| Compound | Case | Method | Remark | Isotropic ⁷⁵As hyperfine coupling a [MHz] | Axial ⁷⁵As hyperfine coupling b (A∥ = a + 2b) [MHz] |
|---|---|---|---|---|---|
| ZB gallium arsenide | Vac_As–Ga_As, charge 0, spin 1/2, about C1 symmetry, nucleus: As with 4 Ga at 2.40 to 2.51 Å, 3.8 Å from the atom with the most spin | PBEsol on HSE06 geometries | the isotropic part lacks core polarization; in a test radical the isotropic part was over 25% off the all-electron value | 60.1 | 17.9 |